First-principles data

| Compound | Space group | Case | Functional | Remark | Result |
|---|---|---|---|---|---|
| (100)-oriented MgLaSn surface | I4/mmm | 6.8-Å-thick slab | r2SCAN+SOC | doubtful | density of states within about 0.2 eV of the Fermi energy 0.878 states/eV per atom |
| (110)-oriented HfTaMn₂ surface | P4/mmm | 6.5-Å-thick slab | PBEsol | doubtful | density of states within about 0.2 eV of the Fermi energy 1.141 states/eV per atom; largest on-site spin moment 1.812 Bohr magnetons |
| Fe3Si4 | C2/m | (001) surface, 8.9 Å film | HSE06 | - | density of states within about 0.2 eV of the Fermi energy 0.166 states/eV per atom; spin polarization P close to the Fermi level 10.78 %; largest on-site spin moment 2.507 Bohr magnetons |
| (100)-oriented CaAuIn surface | Pnma | 3.6-Å-thick slab | r²SCAN | doubtful | density of states within about 0.2 eV of the Fermi energy 0.548 states/eV per atom |
| (101̄0)-oriented Cu₃Al surface | P6₃/mmc | 8.9-Å-thick slab | r²SCAN | - | density of states within about 0.2 eV of the Fermi energy 0.287 states/eV per atom |
| Pd3CuGa2 | P4/mmm | (101) surface, 11.7 Å film | HSE06 | - | density of states within about 0.2 eV of the Fermi energy 0.262 states/eV per atom |
| (112̄0)-oriented Zr₂B surface | R3m | 9.5-Å-thick slab | PBEsol | doubtful: the cells may differ in a second way, such as a distortion that only some of them made, so their differences needn't come from the stated change | density of states within about 0.2 eV of the Fermi energy 0.987 states/eV per atom |
| D022 VAl3 | I4/mmm | (100) surface, 5.6 Å film | r²SCAN | - | density of states within about 0.2 eV of the Fermi energy 0.526 states/eV per atom; spin polarization P close to the Fermi level -30.18 %; largest on-site spin moment 1.661 Bohr magnetons |
| (0001)-oriented MgAg₄Al₂ surface | R3̄m | 13.9-Å-thick slab | WC | - | density of states within about 0.2 eV of the Fermi energy 0.281 states/eV per atom |
| half-Heusler MgPdSb | - | - | PBEsol | - | density of states within about 0.2 eV of the Fermi energy 0.409 states/eV per atom; Fermi velocity averaged over the Fermi surface 8.201 10⁵ m/s |
| (110)-oriented Hf₂VZn surface | P4/mmm | 11.6-Å-thick slab | r²SCAN | - | density of states within about 0.2 eV of the Fermi energy 1.352 states/eV per atom |
| (110)-oriented IrRhIn₂ surface | Fm3̄m | 9.1-Å-thick slab | r²SCAN | doubtful | density of states within about 0.2 eV of the Fermi energy 0.495 states/eV per atom |
| (112̄0)-oriented Co₃PdNi₂ surface | P3m1 | 6.3-Å-thick slab | r2SCAN+rVV10 | - | density of states within about 0.2 eV of the Fermi energy 0.841 states/eV per atom; spin polarization P close to the Fermi level -65.30 %; largest on-site spin moment 2.173 Bohr magnetons |
| (101̄1)-oriented Co₂NiCu₂ surface | R3̄m | 8.5-Å-thick slab | PBEsol | - | density of states within about 0.2 eV of the Fermi energy 1.017 states/eV per atom; spin polarization P close to the Fermi level -67.38 %; largest on-site spin moment 1.841 Bohr magnetons |
| Ca4Ag2InGa | R-3m | (11-20) surface, 13.0 Å film | TASK | - | density of states within about 0.2 eV of the Fermi energy 0.504 states/eV per atom |
| (100)-oriented RuRh₃ surface | I4/mmm | 7.5-Å-thick slab | r2SCAN+rVV10 | - | density of states within about 0.2 eV of the Fermi energy 1.727 states/eV per atom |
| LaPt₃Sb | I4mm | - | r2SCAN+D3(BJ) | - | density of states within about 0.2 eV of the Fermi energy 0.487 states/eV per atom |
| (110)-oriented Ta₄Rh₅In surface | P4/mmm | 4.1-Å-thick slab | PBEsol | - | density of states within about 0.2 eV of the Fermi energy 0.827 states/eV per atom |
| (100)-oriented ScPd₇As₂ surface | I4/mmm | 4.0-Å-thick slab | HSE06 | - | density of states within about 0.2 eV of the Fermi energy 0.320 states/eV per atom |
| Hf2NbTe2 | I4/mmm | - | SCAN+rVV10 | - | density of states within about 0.2 eV of the Fermi energy 0.470 states/eV per atom |
| (100)-oriented W₃Al₈ surface | C2/m | 13.4-Å-thick slab | LDA | - | density of states within about 0.2 eV of the Fermi energy 0.479 states/eV per atom |
| (110)-oriented La₂Ni surface | C2/m | 3.5-Å-thick slab | r²SCAN | - | density of states within about 0.2 eV of the Fermi energy 1.012 states/eV per atom |
| SrMg₂Rh | R3m | - | LDA | - | density of states within about 0.2 eV of the Fermi energy 0.488 states/eV per atom; Fermi velocity averaged over the Fermi surface 5.092 10⁵ m/s |
| Sc₃BC₃ | - | (110)-oriented slab, film thickness ~12 Å, plane indexed on the ordered lattice, Zr replacing the outermost Sc atoms | HSEsol+SOC | - | density of states within about 0.2 eV of the Fermi energy 0.213 states/eV per atom |